First-principles data

Within DFT-r2SCAN, Mn₃FeIr₄ (space group Pmmm, No. 47) is found to have a resistivity times mean free path along worst axis of 13.6 ×10⁻¹⁶ Ω m² and a spin polarisation of current of -19 %.
Fe₂IrPd (space group Pmmm, No. 47) was studied in DFT-r2SCAN, where its resistivity times mean free path along worst axis equals 30.2 ×10⁻¹⁶ Ω m².
Within DFT-r2SCAN, Mg₄PdBi (space group C2/c, No. 15) is found to have a resistivity times mean free path along worst axis of 32.4 ×10⁻¹⁶ Ω m².
ScZr₄Ru (space group C2/m, No. 12) was studied in DFT-r2SCAN, where its resistivity times mean free path along worst axis equals 20.2 ×10⁻¹⁶ Ω m².